According to B3LYP-D4/C-PCM with no outer waters, [Fe(C$_{10}$H$_{12}$N$_{2}$O$_{8}$)]²⁻ dissolved in water (distorted octahedral, quintet, ligand bound by 2 amine N and 4 carboxyl O; ligand, in any protonation state: ethylenediaminetetraacetate) has a zero-point energy (ZPE) of 621.7 kJ/mol and a co-ordination number of the iron centre of 6.